Compound  System  Theory  Remark  Result
amorphous La2Hf2O7  Mo on Hf's site, mean over sites  hybrid DFT (HSE06)  this method failed its lab check; a learned potential made the glass  effective correlation energy U for charge state +1 0.76 eV; effective correlation energy U for charge state 0 0.60 eV
hafnium lanthanum oxide glass (La/(Hf+La) = 0.14)  -  r2SCAN+rVV10  a learned potential made the glass  specific mass 8.98 g/cm³
HfSiNO glass (atomic ratio Hf:Si:N:O = 18.2:18.2:18.2:45.5)  native nitrogen interstitial, mean across sites  hybrid DFT (HSE06)  this method missed its lab check in oxides; a learned potential made the glass  Et − EV, vertical transition -1 → 0 0.63 eV; vertical charge transition level below the CBM, charge -1 to 0 3.70 eV; Et − EV, vertical transition -2 → -3 3.41 eV; vertical charge transition level below the CBM, charge -2 to -3 0.98 eV; Et − EV, vertical transition -3 → -2 0.92 eV; vertical charge transition level below the CBM, charge -3 to -2 3.34 eV
aluminum silicon strontium oxide glass (Si/(Al+Si+Sr) = 0.17, Sr/(Al+Si+Sr) = 0.05)  -  r2SCAN+rVV10  a learned potential made the glass  harmonic specific heat at 100 K 0.231 J/(g K); harmonic specific heat at 150 K 0.391 J/(g K); harmonic specific heat at 200 K 0.530 J/(g K); harmonic specific heat at 250 K 0.646 J/(g K); harmonic specific heat at 300 K 0.739 J/(g K); harmonic specific heat at 400 K 0.870 J/(g K)